Computed values

Formula & Space group & System & Method & Remark & Enthalpy of formation [eV per atom] & experiment \\
\hline
Cs$_{2}$AuSbI$_{6}$ & P4/mmm, tetragonal & - & r2SCAN & - & -1.0 & - \\
NiCu$_{7}$ & Cmmm, orthorhombic & - & PBE & - & 0.0 & - \\
InS (indium(II) sulfide) & I4/mcm, tetragonal & - & PBE & - & -0.4 & InS (Pnnm): formation enthalpy = -138.1 kJ/mol (298.15 K) \\
Na$_{3}$GdAu$_{2}$In$_{6}$ & P6$_{3}$/mmc, hexagonal & - & PBE+U & - & -0.3 & - \\
TaSiGe$_{2}$ & R3m, rhombohedral & - & LAK & doubtful: it includes the strain energy of another functional's geometry & 0.6 & - \\
Sc$_{2}$GaAlO$_{6}$ & Cm, monoclinic & - & r2SCAN & - & -3.2 & - \\
Sr$_{4}$ScNbO$_{8}$ & C2/m, monoclinic & - & PBE & - & -3.0 & - \\
Lu$_{2}$ScNi$_{2}$ & P4/mbm, tetragonal & - & PBE & - & -0.4 & - \\
Mn$_{3}$PtTe$_{4}$ & C2/m, monoclinic & ferromagnetic configuration & r2SCAN+rVV10 & doubtful: it includes the strain energy of another functional's geometry & -0.3 & - \\
NaBeAs & P6$_{3}$/mmc, hexagonal & - & revPBE & - & -0.4 & - \\
α-CdSO4 & Pmn21 & - & PBE & doubtful: it includes the strain energy of another functional's geometry & -1.3 & formation enthalpy = -933.5 kJ/mol, or -1.613 eV/atom (298 K) \\
MoRu & Amm2, orthorhombic & - & r2SCAN & doubtful: it includes the strain energy of another functional's geometry & 0.2 & - \\
Mn2PBr & R-3m & - & SevenNet-0 (machine-learned potential) & not the ground state & -0.3 & - \\
CuZnO$_{2}$ & P-4m2, tetragonal & - & revTPSS & doubtful: it includes the strain energy of another functional's geometry & -0.8 & - \\
Al2Sc2InGa2N7 & Imm2 & - & r2SCAN & - & -0.9 & - \\
WPb$_{2}$ & P6$_{2}$22, hexagonal & - & r2SCAN & - & 1.1 & - \\